Calculated properties

Within r²SCAN+rVV10, non-crystalline Si0.05C0.95 (ρ = 2.289 g/cm³) (remark: a learned potential made the glass) is found to have a cv (harmonic, 500 K) of 1.22 J/g·K and a cv (harmonic, 600 K) of 1.37 J/g·K. amorphous Ge40Se38Te22 was studied in r²SCAN+rVV10 (remark: a learned potential made the glass), where its cv (harmonic, 500 K) equals 0.282 J/g·K and its cv (harmonic, 600 K) equals 0.283 J/g·K. amorphous Hf63Al37 oxide was studied in r²SCAN+rVV10 (remark: a learned potential made the glass), where its cv (harmonic, 100 K) equals 0.127 J/g·K, its cv (harmonic, 150 K) equals 0.197 J/g·K, its cv (harmonic, 200 K) equals 0.255 J/g·K, its cv (harmonic, 250 K) equals 0.300 J/g·K, its cv (harmonic, 300 K) equals 0.334 J/g·K and its cv (harmonic, 400 K) equals 0.379 J/g·K. Within DFT (r2SCAN), a-Co74Mo7Zr19 (remark: a learned potential made the glass) is found to have a cv (harmonic, 500 K) of 0.360 J/g·K and a cv (harmonic, 600 K) of 0.362 J/g·K. Within r²SCAN+rVV10, non-crystalline Zn0.58In0.42O1.21 (remark: a learned potential made the glass) is found to have a cv (harmonic, 500 K) of 0.480 J/g·K and a cv (harmonic, 600 K) of 0.492 J/g·K. Within r²SCAN+rVV10, non-crystalline Ti0.8Zr0.2O2 (remark: a learned potential made the glass) is found to have a cv (harmonic, 100 K) of 0.218 J/g·K, a cv (harmonic, 150 K) of 0.358 J/g·K, a cv (harmonic, 200 K) of 0.471 J/g·K, a cv (harmonic, 250 K) of 0.555 J/g·K, a cv (harmonic, 300 K) of 0.617 J/g·K and a cv (harmonic, 400 K) of 0.698 J/g·K. Within r²SCAN+rVV10, amorphous Sb21Ge16Se40S23 (remark: a learned potential made the glass) is found to have a cv (harmonic, 500 K) of 0.320 J/g·K and a cv (harmonic, 600 K) of 0.322 J/g·K. Within DFT (r2SCAN), amorphous Co62B26Si12 (remark: a learned potential made the glass) is found to have a cv (harmonic, 100 K) of 0.219 J/g·K, a cv (harmonic, 150 K) of 0.329 J/g·K, a cv (harmonic, 200 K) of 0.401 J/g·K, a cv (harmonic, 250 K) of 0.449 J/g·K, a cv (harmonic, 300 K) of 0.481 J/g·K and a cv (harmonic, 400 K) of 0.520 J/g·K. amorphous Si65N25H10 at 2.596 g/cm³ was studied in r²SCAN+rVV10 (remark: a learned potential made the glass), where its cv (harmonic, 500 K) equals 0.930 J/g·K and its cv (harmonic, 600 K) equals 0.979 J/g·K. Within r²SCAN+rVV10, non-crystalline Al2O3-B2O3-ZrO2 (42.9 mol% B2O3 and 9.5 mol% ZrO2, balance Al2O3) (remark: a learned potential made the glass) is found to have a cv (harmonic, 100 K) of 0.253 J/g·K, a cv (harmonic, 150 K) of 0.415 J/g·K, a cv (harmonic, 200 K) of 0.558 J/g·K, a cv (harmonic, 250 K) of 0.679 J/g·K, a cv (harmonic, 300 K) of 0.779 J/g·K and a cv (harmonic, 400 K) of 0.930 J/g·K. non-crystalline SiO2-Al2O3-GeO2-ZrO2 (17.5 mol% GeO2, 12 mol% ZrO2 and 9.3 mol% Al2O3, balance SiO2) was studied in r²SCAN+rVV10 (remark: a learned potential made the glass), where its cv (harmonic, 500 K) equals 0.812 J/g·K and its cv (harmonic, 600 K) equals 0.859 J/g·K. Within r²SCAN+rVV10, amorphous C65B26N9 at 2.382 g/cm³ (remark: a learned potential made the glass) is found to have a cv (harmonic, 100 K) of 0.145 J/g·K, a cv (harmonic, 150 K) of 0.310 J/g·K, a cv (harmonic, 200 K) of 0.491 J/g·K, a cv (harmonic, 250 K) of 0.671 J/g·K, a cv (harmonic, 300 K) of 0.840 J/g·K and a cv (harmonic, 400 K) of 1.13 J/g·K. a-B24Co7Fe62Hf7 was studied in DFT (r2SCAN) (remark: a learned potential made the glass), where its cv (harmonic, 100 K) equals 0.200 J/g·K, its cv (harmonic, 150 K) equals 0.284 J/g·K, its cv (harmonic, 200 K) equals 0.337 J/g·K, its cv (harmonic, 250 K) equals 0.370 J/g·K, its cv (harmonic, 300 K) equals 0.392 J/g·K and its cv (harmonic, 400 K) equals 0.418 J/g·K. Within DFT (r2SCAN), a-Co62P24Si6Y8 (remark: a learned potential made the glass) is found to have a cv (harmonic, 100 K) of 0.221 J/g·K, a cv (harmonic, 150 K) of 0.313 J/g·K, a cv (harmonic, 200 K) of 0.367 J/g·K, a cv (harmonic, 250 K) of 0.398 J/g·K, a cv (harmonic, 300 K) of 0.418 J/g·K and a cv (harmonic, 400 K) of 0.440 J/g·K. non-crystalline SiO2-B2O3-ZrO2 (22 mol% B2O3 and 11 mol% ZrO2, balance SiO2) was studied in r²SCAN+rVV10 (remark: a learned potential made the glass), where its cv (harmonic, 500 K) equals 0.947 J/g·K and its cv (harmonic, 600 K) equals 1.01 J/g·K. Within r²SCAN+rVV10, non-crystalline As17Ge23Se60 (remark: a learned potential made the glass) is found to have a cv (harmonic, 100 K) of 0.219 J/g·K, a cv (harmonic, 150 K) of 0.264 J/g·K, a cv (harmonic, 200 K) of 0.287 J/g·K, a cv (harmonic, 250 K) of 0.299 J/g·K, a cv (harmonic, 300 K) of 0.306 J/g·K and a cv (harmonic, 400 K) of 0.314 J/g·K. non-crystalline C54N14O10Si22 (ρ = 2.592 g/cm³) was studied in r²SCAN+rVV10 (remark: a learned potential made the glass), where its cv (harmonic, 100 K) equals 0.168 J/g·K, its cv (harmonic, 150 K) equals 0.323 J/g·K, its cv (harmonic, 200 K) equals 0.476 J/g·K, its cv (harmonic, 250 K) equals 0.616 J/g·K, its cv (harmonic, 300 K) equals 0.740 J/g·K and its cv (harmonic, 400 K) equals 0.940 J/g·K. Within r²SCAN+rVV10, non-crystalline Ge8P7S31Se54 (remark: a learned potential made the glass) is found to have a cv (harmonic, 500 K) of 0.398 J/g·K and a cv (harmonic, 600 K) of 0.402 J/g·K. Within r²SCAN+rVV10, non-crystalline HfO2-Al2O3-La2O3-TiO2 (15.7 mol% Al2O3, 13.8 mol% TiO2 and 10.1 mol% La2O3, balance HfO2) (remark: a learned potential made the glass) is found to have a cv (harmonic, 100 K) of 0.141 J/g·K, a cv (harmonic, 150 K) of 0.213 J/g·K, a cv (harmonic, 200 K) of 0.271 J/g·K, a cv (harmonic, 250 K) of 0.315 J/g·K, a cv (harmonic, 300 K) of 0.348 J/g·K and a cv (harmonic, 400 K) of 0.390 J/g·K. non-crystalline In2O3-HfO2-ZnO-SnO2 (32 mol% HfO2, 18.7 mol% ZnO and 16 mol% SnO2, balance In2O3) was studied in r²SCAN+rVV10 (remark: a learned potential made the glass), where its cv (harmonic, 500 K) equals 0.395 J/g·K and its cv (harmonic, 600 K) equals 0.407 J/g·K. Within r²SCAN+rVV10, amorphous Si81Mg19 oxynitride with 69% N (remark: a learned potential made the glass) is found to have a cv (harmonic, 100 K) of 0.197 J/g·K, a cv (harmonic, 150 K) of 0.357 J/g·K, a cv (harmonic, 200 K) of 0.501 J/g·K, a cv (harmonic, 250 K) of 0.624 J/g·K, a cv (harmonic, 300 K) of 0.727 J/g·K and a cv (harmonic, 400 K) of 0.879 J/g·K. non-crystalline As30Ga5Sb15Se50 was studied in r²SCAN+rVV10 (remark: a learned potential made the glass), where its cv (harmonic, 500 K) equals 0.293 J/g·K and its cv (harmonic, 600 K) equals 0.294 J/g·K. Within r²SCAN+rVV10, amorphous As32Ge18Se31S19 (remark: a learned potential made the glass) is found to have a cv (harmonic, 500 K) of 0.359 J/g·K and a cv (harmonic, 600 K) of 0.362 J/g·K. Within r²SCAN+rVV10, amorphous Al51Hf49 oxide (remark: a learned potential made the glass) is found to have a cv (harmonic, 500 K) of 0.458 J/g·K and a cv (harmonic, 600 K) of 0.477 J/g·K.